We ran DFT-r2SCAN on an ordered alloy with Mg on 1 of 8 In sites in InP in F-43m (neutral In7MgP8 cell of symmetry F-43m, in shear on (111) along [11-2], other stresses relaxed) and found that its distance between the In-P neighbours that the load stretches most (at 0% shear strain) is 2.572 Å, its distance between the In-P neighbours that the load stretches most (at 1.4% shear strain) is 2.573 Å, its distance between the In-P neighbours that the load stretches most (at 3.5% shear strain) is 2.575 Å, its distance between the In-P neighbours that the load stretches most (at 7% shear strain) is 2.579 Å, its distance between the In-P neighbours that the load stretches most (at 10.5% shear strain) is 2.584 Å and its distance between the In-P neighbours that the load stretches most (at 14% shear strain) is 2.589 Å.